First-principles data

crystal & symmetry & system & functional & remark & surface energy per unit area [J/m^2] \\
\hline
Ga4AsP3 & P-43m & (331) surface & r²SCAN+rVV10 & may be polar & 1.23 \\
rhombohedral BiLi12Nb3O16(13-41) surface & R3m & - & DFT-r2SCAN & - & 0.83 \\